Compound & Case & Method & Result \\
\hline
Hf0.5Zr0.5O2 in the monoclinic P21/c phase & clamped to the polar phase's (111) plane at +2% biaxial strain, in its own lowest orientation, one quasi-random Hf16Zr16O64 cell & r2SCAN+rVV10 & average Z*_Born(Hf) 5.20 e; average Z*_Born(Zr) 5.27 e; average Z*_Born(O) -2.62 e \\
tetragonal (P42/nmc) HfO2 & clamped to the polar phase's (011) plane at 0% biaxial strain, in its own lowest orientation & r2SCAN+rVV10 & average Z*_Born(Hf) 5.26 e; average Z*_Born(O) -2.63 e \\
monoclinic P21/c Hf0.5Zr0.5O2 with uncompensated V_O on 3.12% of the O sites & clamped to the polar phase's (111) plane at +2% biaxial strain, in its own lowest orientation, one quasi-random Hf16Zr16O62 cell & r2SCAN+rVV10 & average Z*_Born(Hf) 5.30 e; average Z*_Born(Zr) 5.01 e; average Z*_Born(O) -2.66 e \\